Computed values

Compound & Symmetry & Case & Method & Calculated energy band gap [eV] \\
\hline
rhombohedral KNbO3 & R3m & - & HSE06 & 3.9 \\
LaYSbBi & R3m & -1% uniaxial strain along [11-20] & HSE06 & 0.0 \\
orthorhombic ruthenium palladium nickel silicide RuPd3Ni2Si3 & Amm2 & - & HSE06 & 0.0 \\
tetragonal Sr2BaBN3 & P4/mmm & - & HSE06 & 0.9 \\
monoclinic calcium silver bismuth selenide Ca2AgBiSe4 & P2/m & - & HSE06 & 1.6 \\
Ir2Si & Fm-3m & - & HSEsol & 0.0 \\
monoclinic hafnium tungsten sulfide HfWS4 & C2/m & - & LAK & 0.0 \\
Nb2SiC & P63/mmc & - & revTPSS & 0.0 \\
rhombohedral Sr2SbTaO6 & R-3 & at 6 GPa & LAK & 1.8 \\
monoclinic ordered Sn1.5Si1.5N4 & C2 & - & GW (G0W0@r2SCAN) & 2.8 \\
cubic rubidium indium bismuth bromide Rb2InBiBr6 & Fm-3m & - & evGW0@r2SCAN & 1.7 \\
tetragonal intermetallic Fe2Pd3Au & P4/mmm & no spin & PBEsol & 0.0 \\
orthorhombic intermetallic W6CoPtNi4 & Amm2 & -1.5% biaxial strain in the (100) plane & r²SCAN & 0.0 \\
monoclinic C2H8IN & C2/m & at 4.5 GPa & HSE06+D3(BJ) & 5.8 \\
monoclinic zirconium chromium nitride Zr5CrN6 & C2/m & on the lattice of Ti5CrN6 & PBEsol & 0.0 \\
tetragonal ordered PbMgS0.5Se1.5 & P4mm & +1.5% biaxial strain in the (110) plane & M06-SX & 1.7 \\
trigonal Zr2HfS2Se4 & P3m1 & - & SCAN & 0.6 \\
tetragonal La2TiZnTa2O2 & P-4m2 & - & HSE06 & 0.0 \\
monoclinic TiMo3SSe7 & Cm & at 1 GPa & rev-vdW-DF2 & 0.0 \\
rhombohedral titanium tin sulfide TiSn3S8 & R-3m & -1% biaxial strain in the (11-20) plane & PBEsol & 0.4 \\
hexagonal W2MoSe4Te2 & P-6m2 & - & HSE06 & 1.2 \\
LaInTeSe & R3m & on the lattice of SmInTeSe & PBEsol+SOC & 0.0 \\
orthorhombic intermetallic Nb2InSn3 & Fdd2 & - & rMS-RPBEl & 0.0 \\
Fe2Pd3Ni3 & Pmmm & - & vdW-DF & 0.0 \\